We ran HSE06 on F on O's site in orthorhombic Y2TiO5 in Pnma (site 4c at 0.49 0.25 0.11) (remark: further charges may be stable) and found that its (+1/0) CTL above the VBM is 4.44 eV and its (+1/0) CTL below the CBM is 0.74 eV.

We ran r2SCAN+rVV10 on TaTeS in P21/m and found that its E_exf is 23.3 meV Å⁻², its exfoliation energy per atom is 87 meV per atom, its exfoliation energy relative to a lower-energy bulk stacking is 24.3 meV Å⁻², its monolayer DOS at EF is 0.38 per eV per atom and its work function of the layer is 5.29 eV.

We ran r2SCAN on the (100) facet of Ba₂O₆TiZr in No. 225 (Ba₂O₂-terminated, with ZrTiO₄ beneath and, on the other side, ZrTiO₄-terminated, with Ba₂O₂ beneath) and found that its mean E_surf is 1.15 J/m², its occupied surface-state level above the bulk VBM is 1.06 eV and its isotropic part of the mean tensile surface stress is 2.1 N/m.

We ran r2SCAN on a random alloy of Mg₀.₂₃₃Zn₀.₇₆₇SiAs₂ in No. 122 and found that its mean separation between nearest-neighbor magnesium and arsenic atoms is 2.57 Å and its mean separation between nearest-neighbor zinc and arsenic atoms is 2.46 Å.

We ran r2SCAN with HSE06 band edges on a lutetium antisite on the sodium site in LuMoNa₂O₈P in No. 73 (remark: further charges may be stable) and found that its N_unpaired (q = +2) is 0.00, its N_unpaired (q = +1) is 1 and its N_unpaired (q = 0) is 2.

When a lanthanum-on-aluminum substitution in AlN (Δμ at the growth limit of lowest defect ΔHf) is calculated with r2SCAN with HSE06 band edges (remark: further charges may be stable), the formation energy with the Fermi level at midgap is 3.13 eV.

When a random alloy of Ga0.867As0.133P in F-43m is calculated with r2SCAN (remark: The cell didn't keep the structure that is given, since it was strained by 5%, so its values are those of a distorted form), the V/N is 20.6 Å³/atom.

We ran r2SCAN+U on the (112̄0) facet of delafossite AgFeO₂ in No. 166 (AgFeO₂-terminated, with AgFeO₂ beneath) and found that its direction-averaged surface stress (tensile positive) is 0.8 N/m.

When the (101) surface of LaMg4Rh in Pmma (ending in half a plane of Mg over La) is calculated with r2SCAN, the vacuum work function is 3.12 eV.

When a phosphorus vacancy in Cd₂GeP₄ in No. 62 (direct coordinates 0.1 0.25 0.96, Wyckoff symbol 4c) is calculated with r2SCAN with HSE06 band edges, the (+1/0) CTL above the VBM is 0.59 eV, the (+1/0) CTL below the CBM is 0.68 eV, the (0/−1) CTL above the VBM is 0.67 eV, the (0/−1) CTL below the CBM is 0.59 eV, the (−1/−2) CTL above the VBM is 1.02 eV and the (−1/−2) CTL below the CBM is 0.24 eV.

We ran r2SCAN on the (011̄2) facet of BH₆Li₂N in No. 148 (terminated by H (out of HN), with half a plane of H, H, N (out of HN) and LiH₄ beneath) and found that its vertical relaxation of surface hydrogen (negative towards the centre of the slab) is -0.08 Å.

When rhombohedral AgBiSe2 in R-3m is calculated with r2SCAN, the shortest Ag–Se bond length is 2.88 Å and the shortest Bi–Se bond length is 2.96 Å.

When Mg on Al's site in ZnAlON in Pmc21 is calculated with r2SCAN with HSE06 band edges (remark: further charges may be stable), the E_ZPL (electron capture, initial charge 0) is 2.45 eV, the relaxation energy for electron capture in charge state 0 is 0.59 eV, the mean phonon energy Eph for capture of an electron by the 0 charge state is 67 meV, the lower-bound estimate of the Huang–Rhys parameter S for electron trapping in charge state 0 is 8.7, the classical barrier height Eb for radiationless electron capture at defect charge 0 is 1.46 eV and the free-to-bound emission peak (radiative electron capture, initial q = 0) is 1.86 eV.

When a cadmium vacancy in Be₂CdSe₃ in No. 43 (Δμ at the growth limit of lowest defect ΔHf) is calculated with r2SCAN with HSE06 band edges (remark: further charges may be stable), the formation energy with the Fermi level at midgap is 0.25 eV.

When a tin-on-indium substitution in AgInMg₂Te₄ in No. 121 is calculated with HSE06, the (+1/0) CTL above the VBM is 1.29 eV, the (+1/0) CTL below the CBM is 0.77 eV, the (0/−1) CTL above the VBM is 1.67 eV and the (0/−1) CTL below the CBM is 0.38 eV.

We ran r2SCAN with HSE06 band edges on interstitial hydrogen in O₃ScY in No. 73 (Δμ at the growth limit of lowest defect ΔHf) and found that its formation energy with the Fermi level at midgap is 0.61 eV.

When Ni on Cd's site in Cd3BeS4 in I-42m (site 2a at 0 0 0, in the growth that favours it most) is calculated with r2SCAN with HSE06 band edges, the formation energy with the Fermi level at midgap is 0.61 eV.

We ran r2SCAN+rVV10 with HSE06 band edges on a nitrogen-on-selenium substitution in Al₂Mg₂Se₅ in No. 164 (Wyckoff position 2d (1/3, 2/3, 0.4), most favorable growth conditions for the defect) (remark: further charges may be stable) and found that its defect formation energy at the valence band maximum (q = -1) is 2.42 eV.

When Si on Sb's site in Ba4Sb6O19 in I23 (in the growth that favours it most) is calculated with r2SCAN with HSE06 band edges (remark: further charges may be stable), the defect formation energy at the valence band maximum (q = 0) is 2.88 eV and the defect formation energy at the valence band maximum (q = -1) is 4.25 eV.

When the (101̄) facet of C₂₆H₂₈CdN₄O₈ in No. 2 (terminated by H (out of HO), with H (out of CH₃), C, CH, C (out of CH), H (out of CH), C, CH₂ (out of CH₃), O, H, CH, O (out of HO) and CH₄N beneath) is calculated with r2SCAN+rVV10, the vertical relaxation of surface hydrogen (negative towards the centre of the slab) is -0.10 Å.

We ran r2SCAN with HSE06 band edges on an aluminum-on-magnesium substitution in antifluorite Mg₂Sn and found that its (+1/0) CTL above the VBM is 0.19 eV and its (+1/0) CTL below the CBM is 0.01 eV.

We ran r2SCAN+rVV10 on the (001) facet of Br₅Cs₃Hg in No. 62 (Br-terminated, with Cs beneath, from the bulk band edges) and found that its electron affinity is 3.32 eV.

When Y on Ti's site in anatase TiO2 in I41/amd is calculated with HSE06 (remark: the host may rearrange around Y_Ti(+1)), the total magnetization for charge state q = +1 is 2 Bohr magnetons.

When a neutral Mn vacancy in wolframite-type MnMoO4 in P2/c (Mn-rich) is calculated with r2SCAN+U, the ΔM_net is 7 Bohr magnetons.

We ran r2SCAN on the (211) facet of N₄Ta₃Ti in No. 221 (terminated by N (out of Ta₂N₂), with TiTaN₂ beneath and, on the other side, terminated by Ta₂N (out of Ta₂N₂), with TiTaN₂ beneath) and found that its mean E_surf is 1.87 J/m² and its isotropic part of the mean tensile surface stress is 1.4 N/m.

When the (011̄2) facet of Al₃Gd in No. 166 (terminated by 2 Al, with GdAl beneath) is calculated with r2SCAN, the vacuum work function is 4.12 eV.

When the (101) surface of Sc2VO4(AsO4) in I-4m2 (ending in Sc over 2 O, O and VO and, on the other side, ending in Sc over 2 O, O and OAs) is calculated with r2SCAN, the mean E_surf is 0.90 J/m², the occupied surface-state level above the bulk VBM is 0.37 eV and the isotropic part of the mean tensile surface stress is 0.2 N/m.

When the (010) facet of HfOZr in No. 14 (terminated by 2 O, with HfZr beneath and, on the other side, HfZr-terminated, with HfZr beneath) is calculated with r2SCAN, the mean E_surf is 2.09 J/m² and the isotropic part of the mean tensile surface stress is 0.8 N/m.

When a chlorine-on-oxygen substitution in beta-Ba₂O₄Ti (reduced coordinates (0.14, 0.68, 0.64), position 4e) is calculated with r2SCAN with HSE06 band edges (remark: further charges may be stable), the zero-phonon transition energy for hole capture by the q = 0 defect is 4.35 eV, the reorganization energy for hole capture by the q = 0 defect is 1.26 eV, the average vibrational quantum for hole capture by a center of charge 0 is 51 meV, the classical barrier ΔEb for non-radiative hole capture in the 0 charge state is 1.88 eV, the photoluminescence peak energy for radiative recombination of a valence-band hole with the defect in charge state 0 is 3.08 eV and the PL FWHM (300 K, hole capture, initial charge 0) is 0.69 eV.

We ran r2SCAN+U on InMnO₃ in No. 194 and found that its energy above the convex hull is 7 meV per atom and its theoretical density is 6.22 g/cc.

When interstitial hydrogen in CuPSe₅Ti in No. 2 is calculated with r2SCAN+rVV10 with HSE06 band edges, the zero-phonon transition energy for hole capture by the q = 0 defect is 0.72 eV, the reorganization energy for hole capture by the q = 0 defect is 0.17 eV, the average vibrational quantum for hole capture by a center of charge 0 is 31 meV, the lower-bound Huang-Rhys factor for capture of a hole by the defect with charge 0 is 5.3, the classical barrier ΔEb for non-radiative hole capture in the 0 charge state is 0.47 eV and the photoluminescence peak energy for radiative recombination of a valence-band hole with the defect in charge state 0 is 0.56 eV.

We ran r2SCAN on the (101̄1) facet of F₆PdZr in No. 148 (terminated by half a plane of Pd, with F beneath) and found that its vertical relaxation of surface palladium (negative towards the centre of the slab) is -1.05 Å.